Task: estimate the r²SCAN result for TaAs (P6₃/mmc).
Answer: volume per atom 22 Å³ per atom